Computed values

We ran PBEsol on a B2NP(11-20) slab (R3m, No. 160) (5.8 Å thick layer) and found that its γ_surf is 0.2 J/m².

We ran rVV10 on HfZrBr3Cl5 (P1, No. 1) (remark: doubtful: it includes the strain energy of another functional's geometry) and found that its enthalpy of formation is -1.9 eV/atom.

We ran PBEsol on CSi3 (P3m1, No. 156) and found that its D(E) averaged from about 0.4 eV below to about 0.4 eV above EF is 0.236 states/eV per atom.

We ran LDA on a neutral B interstitial in CoNi3Si8 (Pmmm) (24-atom cell, from the pure elements) and found that its formation enthalpy is 3.8 eV.

We ran MACE-MPA-0 (machine-learned potential) on a neutral Sb-on-Al antisite (Sb(Al)) (site 4 of 4) in GaAl2Sb3 (P3m1, No. 156) (36-atom supercell, elemental reference states) and found that its formation enthalpy is 1.1 eV.

We ran r²SCAN+D3(BJ) on a neutral S vacancy defect (Vac(S)) (site 3 of 3) in Ti2S3Se (P3m1, No. 156) (24-atom supercell, elemental reference states) and found that its formation enthalpy is 3.2 eV.

When the (001) surface plane of iron pyrite (FeS2) (5.3 Å thick layer) is calculated with PBEsol (remark: doubtful), the γ_surf is 1.3 J/m².

When a neutral Br vacancy defect (Vac(Br)) in CuAgBr2 (P-4m2, No. 115) (32-atom supercell, elemental reference states) is calculated with PET-OMat-S (machine-learned potential), the formation enthalpy is 1.7 eV.

We ran LDA on a neutral Hf vacancy defect (Vac(Hf)) in hafnium titanate (HfTiO4) (Pmc21, No. 26) (supercell of 24 atoms) (remark: doubtful: the run may have ended in a false, metastable or unconverged electronic or spin state) and found that its total magnetization of the cell is 0.000 μ_B and its largest single-site spin moment (m_max) is 0.000 μ_B.

When InGa2B3N3P3 (P31m, No. 157) is calculated with PET-MAD-S 1.6 (machine-learned potential), the Voigt–Reuss–Hill shear modulus is 91.93 GPa, the VRH Young's modulus is 230.0 GPa, the highest zone-center phonon frequency of the computed cell is 857.5 1/cm and the ΔE_mix vs. P3m1 InBNP and P3m1 GaBNP is -3.758 meV atom⁻¹.

We ran MACE-MPA-0 (machine-learned potential) on Mg2Zr3O8 (P63mc, No. 186) and found that its elastic tensor component C44 is 29.26 GPa and its Poisson's ratio (Voigt–Reuss–Hill average) is 0.320.

We ran LDA on the (001) surface of PbBi (Fm-3m) (12.8 Å film) (remark: doubtful) and found that its D(E) averaged from about 0.2 eV below to about 0.2 eV above EF is 0.598 states/eV per atom.

When HfTiV2O8 (Cm) is calculated with SevenNet-l3i5 (machine-learned potential), the volume per atom is 12 Å³/atom.

When a neutral Zr vacancy defect (Vac(Zr)) in HfZrSe4 (R-3m, No. 166) (24-atom supercell, elemental reference states) is calculated with PET-OMat-S (machine-learned potential), the formation enthalpy is 1.7 eV.

We ran rev-vdW-DF2 on GeBiSbTe4 (R3m, No. 160) and found that its calculated VBM–CBM gap is 0.4 eV. In the lab, GeBiSbTe4 (trigonal, R-3m) shows a band gap of 0.2 eV.

We ran r2SCAN on a delta′-dititanium nitride(001) slab (I41/amd, No. 141) (11.0 Å thick layer) (remark: doubtful: it includes the strain energy of another functional's geometry) and found that its γ_surf is 2.0 J/m².